Cs2Te2O5 in Pbca by r²SCAN shifted to the HSE06 gap → lowest photon energy with direct absorption coefficient α_dir ≥ 1 μm⁻¹ 3.83 eV, computed optical absorption onset relative to Eg 0.00 eV, lowest photon energy with direct absorption coefficient α_dir ≥ 10 μm⁻¹ 4.03 eV, direct-transition absorption coefficient α(589 nm) 0.00 per μm, ideal solar cell efficiency for a 0.5 μm thick absorber with direct absorption only 0.2 %
NiAl2O4 in Cm by r²SCAN+U shifted to the HSE06 gap → lowest photon energy with direct absorption coefficient α_dir ≥ 1 μm⁻¹ 4.24 eV, computed optical absorption onset relative to Eg 0.01 eV, lowest photon energy with direct absorption coefficient α_dir ≥ 10 μm⁻¹ 5.92 eV, direct-transition absorption coefficient α(589 nm) 0.00 per μm, ideal solar cell efficiency for a 0.5 μm thick absorber with direct absorption only 0.0 %
LiSr2Be(B2O5)(BO3) in P21/c by r²SCAN shifted to the HSE06 gap → lowest photon energy with direct absorption coefficient α_dir ≥ 1 μm⁻¹ 7.28 eV, computed optical absorption onset relative to Eg 0.70 eV, lowest photon energy with direct absorption coefficient α_dir ≥ 10 μm⁻¹ 8.39 eV, direct-transition absorption coefficient α(589 nm) 0.00 per μm, ideal solar cell efficiency for a 0.5 μm thick absorber with direct absorption only 0.0 %
NaYbGeO4 in Pnma by r²SCAN shifted to the HSE06 gap → lowest photon energy with direct absorption coefficient α_dir ≥ 1 μm⁻¹ 5.11 eV, computed optical absorption onset relative to Eg 0.11 eV, lowest photon energy with direct absorption coefficient α_dir ≥ 10 μm⁻¹ 5.20 eV, direct-transition absorption coefficient α(589 nm) 0.00 per μm, ideal solar cell efficiency for a 0.5 μm thick absorber with direct absorption only 0.0 %
CsRh(SO4)2 in P-3 by r²SCAN shifted to the HSE06 gap → lowest photon energy with direct absorption coefficient α_dir ≥ 1 μm⁻¹ 4.01 eV, computed optical absorption onset relative to Eg 0.02 eV, lowest photon energy with direct absorption coefficient α_dir ≥ 10 μm⁻¹ 4.15 eV, direct-transition absorption coefficient α(589 nm) 0.00 per μm, ideal solar cell efficiency for a 0.5 μm thick absorber with direct absorption only 0.0 %
CsTi2(PO3F)2(PO4)F2 in P2/c by r²SCAN shifted to the HSE06 gap → lowest photon energy with direct absorption coefficient α_dir ≥ 1 μm⁻¹ 4.82 eV, computed optical absorption onset relative to Eg 0.16 eV, lowest photon energy with direct absorption coefficient α_dir ≥ 10 μm⁻¹ 4.94 eV, direct-transition absorption coefficient α(589 nm) 0.00 per μm, ideal solar cell efficiency for a 0.5 μm thick absorber with direct absorption only 0.0 %
Li2FeI4 in P-42m by r²SCAN+U+rVV10 shifted to the HSE06 gap → lowest photon energy with direct absorption coefficient α_dir ≥ 1 μm⁻¹ 3.51 eV, computed optical absorption onset relative to Eg 0.14 eV, lowest photon energy with direct absorption coefficient α_dir ≥ 10 μm⁻¹ 3.82 eV, direct-transition absorption coefficient α(589 nm) 0.00 per μm, ideal solar cell efficiency for a 0.5 μm thick absorber with direct absorption only 1.2 %
ZnNiTiO4 in Imma by r²SCAN+U shifted to the HSE06 gap → lowest photon energy with direct absorption coefficient α_dir ≥ 1 μm⁻¹ 3.60 eV, computed optical absorption onset relative to Eg 0.67 eV, lowest photon energy with direct absorption coefficient α_dir ≥ 10 μm⁻¹ 3.95 eV, direct-transition absorption coefficient α(589 nm) 0.00 per μm, ideal solar cell efficiency for a 0.5 μm thick absorber with direct absorption only 1.1 %
C14H17FN2O2S in P21 by r²SCAN+rVV10 shifted to the HSE06 gap → lowest photon energy with direct absorption coefficient α_dir ≥ 1 μm⁻¹ 4.32 eV, computed optical absorption onset relative to Eg 0.07 eV, lowest photon energy with direct absorption coefficient α_dir ≥ 10 μm⁻¹ 4.41 eV, direct-transition absorption coefficient α(589 nm) 0.00 per μm, ideal solar cell efficiency for a 0.5 μm thick absorber with direct absorption only 0.0 %
SiO2 in P212121 by r²SCAN shifted to the HSE06 gap → lowest photon energy with direct absorption coefficient α_dir ≥ 1 μm⁻¹ 9.14 eV, computed optical absorption onset relative to Eg 1.64 eV, lowest photon energy with direct absorption coefficient α_dir ≥ 10 μm⁻¹ 9.56 eV, direct-transition absorption coefficient α(589 nm) 0.00 per μm, ideal solar cell efficiency for a 0.5 μm thick absorber with direct absorption only 0.0 %
VO2F in P1 by r²SCAN shifted to the HSE06 gap → lowest photon energy with direct absorption coefficient α_dir ≥ 1 μm⁻¹ 3.51 eV, computed optical absorption onset relative to Eg 0.43 eV, lowest photon energy with direct absorption coefficient α_dir ≥ 10 μm⁻¹ 4.07 eV, direct-transition absorption coefficient α(589 nm) 0.00 per μm, ideal solar cell efficiency for a 0.5 μm thick absorber with direct absorption only 1.7 %
BaHg(SeO4)2 in R-3 by r²SCAN shifted to the HSE06 gap → lowest photon energy with direct absorption coefficient α_dir ≥ 1 μm⁻¹ 4.94 eV, computed optical absorption onset relative to Eg 0.97 eV, lowest photon energy with direct absorption coefficient α_dir ≥ 10 μm⁻¹ 5.37 eV, direct-transition absorption coefficient α(589 nm) 0.00 per μm, ideal solar cell efficiency for a 0.5 μm thick absorber with direct absorption only 0.0 %